Computed values

As measured, BaF2 (cubic fluorite, Fm-3m) has a band gap of 11.0 eV. With HSE06, we obtain for orthorhombic BaF2 (Pnma) a calculated bandgap energy of 9.12 eV.
Calculations on orthorhombic Sc2TeSe2 (Immm, #71) with r2SCANh yield a calculated bandgap energy of 1.56 eV.
With r2SCAN+rVV10, we obtain for monoclinic Cs2Ga2Te5 (C2/c, #15) a calculated bandgap energy of 1.61 eV.
Calculations on ZrGeSi2Te6 (R3) with optB88-vdW yield a calculated bandgap energy of 0.75 eV.